Simulation summary

formula; space group; system; theory; remark; result
formation of TaI2* and an adsorbed nitrogen atom from TaNI2* on nitrogen-terminated ε-TaN(10-11); -; -; rev-vdW-DF2; -; "Ta-N distance in the transition state (breaking bond) 3.39 Å; magnitude of the transition state's imaginary frequency (rigid slab) 84 cm-1; net Bader charge on the adsorbate in the transition state -0.98 e; zero-point correction to the forward barrier -0.03 eV"
a shorted capacitor of tetragonal (P4mm) PbTiO3 (001) between RuO2-ended SrRuO3(001) electrodes; -; 17 cation planes thick, ending in PbO, cubic perovskite SrRuO3 strained to fit the film, abrupt single-domain model; r2SCAN+rVV10; "this method missed its lab check; a band edge is near the Fermi level in r2SCAN+rVV10, so carriers may spill into the film; includes any change in the interface's bonding"; "change in the electron barrier on polarization switching (pointing away from the electrode minus toward it) 1.32 eV; change in the electron barrier on polarization switching (pointing away from the electrode minus toward it, scaled to a thick film) 1.79 eV; effective screening length 0.086 Å"
LiCu2Ge; Fm-3m; r²SCAN geometry; PBEsol + Boltzmann transport with a constant mean free path; the same calculation in r2SCAN missed its lab check; ordinary weak-field Hall coefficient at 295 K (negative if electron-like) 1.56 ×10⁻¹⁰ m³/C
O solute at the Σ9(114)[1-10] STGB in bcc Mo; -; energetically preferred site, 0.84 nm² of boundary area per solute atom; r²SCAN; -; "shortest O-Mo distance from the solute 2.06 Å; Bader charge of the O solute -1.24 e; Voronoi volume of the O solute 11.8 Å³"
H-Si(100) surface (2×1, 1 H on each dimer atom); -; "etch step (*Si)2SiH2 → the surface without it + SiH2(g) (SiH2 leaving; once the site has reacted with 1 H2), simulation cell of 1.18 nm²"; r2SCAN+rVV10; "this method missed its lab check on barriers; no saddle was found"; activation barrier 4.89 eV
a shorted capacitor of polar (Pca21) Hf0.5Zr0.5O2 (001) between Ir(110) electrodes; -; 8 cation planes thick, ordered alloy, fcc Ir strained to fit the film, abrupt single-domain model, polarization counted from cubic fluorite, polarized from bottom to top, with one O vacancy in the outermost layer at the top interface, one per 79 Å², neutral cell; LDA on r2SCAN+rVV10 geometries; "not checked against measurements; includes a change in the film far from the defect"; vacancy formation energy (relative to O2 at 0 K, uncorrected) 3.86 eV
hydroxylated In2O3 (bixbyite) (111), 3.4 bridging OH/nm^2; -; "reaction O-GaMe2* + H2O → O-GaMe(OH)* + CH4 (co-reactant's ligand exchange; following O-H* + GaMe3 → O-GaMe2* + CH4; the grafted Ga is bonded to one O and one OH of the surface), A = 1.78 nm² per surface cell"; transition-state theory on rev-vdW-DF2//r2SCAN+rVV10; "r2SCAN+rVV10 missed its lab check on barriers; the barrier may be largely the molecule's release from another site"; log10 of the rate constant of crossing the barrier in s⁻¹ (from the adsorbed state, 400 °C) 4.8
polar orthorhombic (Pca21) ZrO2 with V on 12.5% of the cation sites and compensating vacancies on 3.12% of the cation sites; -; stress-free, one quasi-random Zr27V4O64 cell, single domain, axis 1 the long one and 3 along the polarization as counted from fluorite; r2SCAN+rVV10; "not checked against measurements; uncertain, as one strain is very soft"; "piezoelectric constant d33 -2.1 pm/V; piezoelectric constant d31 -3.3 pm/V; piezoelectric constant d32 -3.8 pm/V; piezoelectric constant d15 -5.2 pm/V; piezoelectric constant d24 13.6 pm/V"
the gas-phase dissociative electron attachment e⁻ + Rh(OMe)2 → Rh(OMe) + OCH3⁻; -; -; r2SCAN-D4//ωB97X-D3(BJ); not checked against measurements; thermochemical threshold energy at 0 K 1.86 eV
bond scission of adsorbed CH3C(O)NCH that gives CH3C(O)NC* and H* on ruthenium (0001); -; -; optB88-vdW//rev-vdW-DF2; the same calculation in rev-vdW-DF2 missed its lab check; activation barrier from the adsorbed reactant 0.56 eV
non-crystalline In–Ga–Zn oxide with [In]:[Ga]:[Zn] = 1:2:1; -; "O atom (bonded to 1 In, 1 Ga and 1 Zn; 3.66 Å from the defect) at interstitial H (charge +1; as a hydroxyl; nearest metals Zn at 2.4 Å, Ga at 2.4 Å, In at 2.4 Å, Ga at 2.8 Å and In at 2.8 Å)"; r²SCAN; "such values missed their lab check; a learned potential made the glass"; "quadrupole coupling C_Q of ¹⁷O 3.91 MHz; field-gradient asymmetry η 0.34"
one Mn atom on suspended single-layer 1T-SnS2 with a closest-spaced pair of V_S, one per face; -; -; HSE06+rVV10 on r2SCAN+rVV10 geometries; the same calculation in r2SCAN+rVV10 missed its lab check; "energy relative to the free atom (at the transition state for passing through) -1.19 eV; energy relative to an adatom on the pristine sheet (at the transition state for passing through) 1.64 eV"
CrB-type ZrNi; -; r2SCAN-relaxed structure, a < c < b; r²SCAN; the lattice has imaginary phonons at 295 K in one or more functionals; ballistic conductance per area (across the (111) plane) 0.508 ×10¹⁵ S/m²
native oxide of tungsten, modeled as amorphous WO3 with 4.1 OH per nm²; -; "reaction C3H9Si* + H2 → C3H10Si + H* at a full inhibitor layer of (dimethylamino)trimethylsilane (bound by SiMe3(NMe2) + H* → SiC3H9* + C2H7N; 2.7 per nm²), 1.46 nm² supercell, gas pressure 10 Pa"; transition-state theory on optB88-vdW//r2SCAN+rVV10; "r2SCAN+rVV10 missed its lab check on layers' densities and losses; a higher saddle may lie on the way; one patch of a glass that a learned potential made; the loss may only thin the layer"; "log10 of the net rate per site in s⁻¹, ignoring competing reactions (150 °C) -23.8; log10 of the net rate per site in s⁻¹, ignoring competing reactions (250 °C) -18.7; log10 of the net rate per site in s⁻¹, ignoring competing reactions (350 °C) -15.2; log10 of the net rate per site in s⁻¹, ignoring competing reactions (450 °C) -12.6"
KRh2As2; I4/mmm; r²SCAN geometry; LAK + Boltzmann transport with a constant mean free path; not checked against measurements; "transverse orbital magnetoresistance Δρ/ρ (averaged over three axes, with field times mean free path at 100 T nm) 1.5 %; transverse orbital magnetoresistance Δρ/ρ (averaged over three axes, with field times mean free path at 1000 T nm) 45 %; longitudinal orbital magnetoresistance Δρ/ρ (averaged over three axes, with field times mean free path at 100 T nm) 0.26 %; longitudinal orbital magnetoresistance Δρ/ρ (averaged over three axes, with field times mean free path at 1000 T nm) 8.8 %"
an isolated pair of neutral Zr and Tl atoms; -; lowest electronic state found, relative to the separate atoms; scalar-relativistic r2SCAN; "not checked against measurements; r2SCAN's free Zr atom has a configuration that isn't the lowest in CCSD(T); lacks spin-orbit coupling, which matters here"; "interaction energy (1.1 Å apart) 180.8 eV; interaction energy (1.2 Å apart) 119.7 eV; interaction energy (1.3 Å apart) 80.43 eV; interaction energy (1.4 Å apart) 54.57 eV; interaction energy (1.5 Å apart) 37.23 eV; interaction energy (1.6 Å apart) 25.41 eV"
0.25 ML O(fcc)/Ir(111)-(2×2); -; O atom (bonded to Mo) of intact adsorbed MoO2Cl2, adsorption density 0.98 nm⁻²; RPBE ΔSCF on r2SCAN+rVV10 geometries; "not checked against measurements; a bond of the surface opens"; core-level O 1s binding-energy shift (relative to O bonded to Mo in gaseous MoO2Cl2, after adding the adsorbate-free surface's work function) -3.05 eV
fragmentation of adsorbed SiI2CH3 into CH3 and SiI2 adspecies on Si-terminated t-MoSi2(112); -; -; harmonic transition-state theory on rev-vdW-DF2; "this method missed its lab check on barriers; only an estimate, as no saddle converged"; "log10 of the forward rate constant in s⁻¹ (200 °C) 2.4; log10 of the forward rate constant in s⁻¹ (300 °C) 4.2; log10 of the forward rate constant in s⁻¹ (400 °C) 5.5"
pair of neutral Cl and Nb atoms in vacuum; -; most stable electronic state found within the spin-unrestricted approach; scalar-relativistic Hartree-Fock; unlike r2SCAN's; "net number of unpaired spins (0.4 Å apart) 2; net number of unpaired spins (0.45 Å apart) 2; net number of unpaired spins (0.5 Å apart) 2; net number of unpaired spins (1 Å apart) 2; net number of unpaired spins (1.1 Å apart) 6; net number of unpaired spins (1.3 Å apart) 4"
SiO2(101) (α-cristobalite, 4.9 F/nm²); -; "etch step (*O)2SiF2 + HF(g) → (*O)SiF3 + *OH (HF breaking the Si-O back bond; once the site has reacted with 1 HF), simulation cell of 1.63 nm²"; HSE06-D3(BJ)//r2SCAN+rVV10 with a CCSD(T) cluster correction; r2SCAN+rVV10 missed its lab check on barriers; "activation barrier (from the adsorbed state) 1.28 eV; transition-state energy (relative to the separated reactants) 1.13 eV; reverse barrier 1.26 eV; overall barrier (largest rise from any state to a later one) 1.28 eV"
bare TiN(100); -; "MoO2Cl2 adsorbed on a full inhibitor layer of 3-hexyne (bound by hexyne → C6H9* + ½ H2; 2.8 per nm²), less one molecule per cell,, 1.78 nm² cell, gas at 10 Pa"; transition-state theory on rev-vdW-DF2//r2SCAN+rVV10; "not checked against measurements; its electronic state is in doubt; with estimated vibrations"; log10 of the equilibrium fractional coverage by the intact molecule, ignoring reactions (400 °C) 0.0
gaseous 2,2,2-trifluoroethanol (CF3CH2OH); -; "F atom (bonded to C; one of 3 alike), isolated, in vacuum"; RPBE ΔSCF on r2SCAN+rVV10 geometries; -; "core-level F 1s binding energy (from the vacuum level, calibrated to one measured line) 693.99 eV; core-level F 1s binding-energy shift (relative to F bonded to H in gaseous HF) -0.32 eV"
β-silicon nitride; -; Ti incorporated on the Si sublattice (TiSi), charge -2, spin 1, about Cs symmetry, nucleus: N with 3 Si at 1.72 to 1.76 Å, 3.25 Å from the atom with the most spin; HSE06; -; "principal ¹⁴N hyperfine value (smallest in size) 4.22 MHz; principal ¹⁴N hyperfine value (middle in size) 4.28 MHz; principal ¹⁴N hyperfine value (largest in size) 5.35 MHz; core-polarization part of the isotropic ¹⁴N hyperfine coupling -0.12 MHz"
fluorine-passivated β-Ga2O3(010) with 11.6 fluorine atoms per nm²; -; ligand transfer F* + Zn(C2H5)2 → C2H5* + ZnF(C2H5), which hands C2H5 to a top Ga atom (originally bonded to 3 F and 2 O), surface area of 1.37 nm² per cell; rev-vdW-DF2//r2SCAN+rVV10; "not checked against measurements; its electronic state is in doubt; the surface is metastable, as it has a lower form"; adsorption energy before reaction (negative if bound) -0.62 eV
the gas-phase dissociative ionization e⁻ + ScMe3 → ScMe2⁺ + CH3 + 2 e⁻; -; -; ωB97M-V//ωB97X-D3(BJ); not checked against measurements; thermochemical threshold energy at 0 K 8.93 eV
amorphous In-Ga-Zn oxide (In:Ga:Zn = 2:3:1); -; "Zn atom (neighbours O at 1.90, 1.99, 2.00 and 2.11 Å; nearest metal Ga at 2.82 Å; 5.11 Å from the defect) at an O vacancy (charge +1; the missing O was bonded to 1 In, 1 Ga and 1 Zn; nearest metals In at 1.9 Å, Zn at 2.3 Å, Ga at 2.6 Å, In at 3.0 Å and In at 3.2 Å)"; HSE06 on r2SCAN geometries; "a learned potential made the glass; this form is never the stable one in HSE06"; "net s spin on the atom (in its PAW sphere) 0.002 electrons; net p spin on the atom (in its PAW sphere) 0.001 electrons; net d spin on the atom (in its PAW sphere) 0.001 electrons"
CH3C(CH3)O* decomposition to CH3CCH3* + O* on the Si termination of C49-TiSi2(021) in the a < c < b cell setting; -; -; harmonic transition-state theory on r2SCAN+rVV10//rev-vdW-DF2; the same calculation in rev-vdW-DF2 missed its lab check on barriers; "log10 of the backward rate constant in s⁻¹ (300 °C, per site at unit coverages) 3.9; log10 of the reaction probability per collision from the gas (300 °C) 0.0"
HfZrO4 (HZO); Pc; Mg incorporated on the Hf sublattice (MgHf), total spin moment of 0 μB in the 0 charge state and 1 μB in the -1 charge state; DD-r2SCAN; "the same atoms are lower as another defect; one charge is never the lowest (negative U); one vibration describes it poorly; from an extrapolated curve; such barriers missed their lab check, and real ones can be far lower"; "classical capture barrier from the configuration-coordinate curves (electron capture at charge 0) 0.00 eV; Marcus capture barrier (electron capture at charge 0) 0.03 eV"
single hydrogen atom at an oxygen vacancy site in amorphous In-Ga-Zn oxide, cation ratio In:Ga:Zn = 2:1:1; -; mean over sites, E_F = E_CBM, vs. ½O2 and ½H2; DD-PBE0; "a learned potential made the glass; not checked against measurements; some of its traps are shallow in r2SCAN, and may ionise in a larger cell"; formation energy (charge -1) 4.48 eV
antiferrodistortive STO; -; oxygen–titanium divacancy (VO–VTi), charge -2, on the O site with 2 Ti at 1.96 Å and 4 Sr at 2.67 to 2.85 Å; r²SCAN; -; "Bader charge of O (mean over 2 atoms 3.2 Å from the defect's centre) -1.33 e; Bader charge of O (one atom 3.3 Å from the defect's centre) -1.34 e; Bader charge of O (one atom 3.4 Å from the defect's centre) -1.35 e; Bader charge of Sr (mean over 2 atoms 3.8 Å from the defect's centre) 1.62 e; Bader charge of Ti (one atom 3.9 Å from the defect's centre) 2.25 e; Bader charge of Ti (mean over 3 atoms 4.0 Å from the defect's centre) 2.25 e"
non-crystalline In–Ga–Zn oxide with [In]:[Ga]:[Zn] = 10:1:1; -; "O atom (bonded to 2 In, 1 Ga and 1 Zn; 2.43 Å from the defect) at interstitial H (charge -1; as H on metal; nearest metals In at 1.9 Å, In at 1.9 Å, In at 2.4 Å, Zn at 2.7 Å and In at 3.0 Å)"; HSE06 on r2SCAN geometries; "such values missed their lab check; a learned potential made the glass; usually not the lowest form at this charge"; quadrupole coupling C_Q of ¹⁷O 2.58 MHz
a-InGaZnO4 (cooling rate 270 K/ps); -; "O atom (bonded to 1 In, 1 Ga and 1 Zn; 3.90 Å from the defect) at interstitial H (charge +1; as a hydroxyl; nearest metals Zn at 2.5 Å, Ga at 2.6 Å, In at 2.6 Å, Zn at 2.9 Å and In at 3.1 Å)"; r²SCAN; "such values missed their lab check; a learned potential made the glass"; "quadrupole coupling C_Q of ¹⁷O 4.85 MHz; field-gradient asymmetry η 0.20"